DFT results

We ran r²SCAN+rVV10 on a surface O atom (bonded to Si, and to Mn of the adsorbate; accepting an H bond from O; 0.4 Å below the adsorbate-free surface's top heavy atom) beside the adsorbed product of the step O-H* + MnCp2 → O-Mn(C5H5)* + CpH on hydroxylated α-cristobalite SiO₂(101) (single silanols, 4.9 OH/nm²) (surface coverage 0.61 nm⁻²) (remark: the product may have lower forms) and found that its length of the O–Si bond is 1.59 Å, its surface–adsorbate O–Mn bond length is 1.94 Å and its acceptor···H separation in the H bond accepted from O–H is 2.15 Å.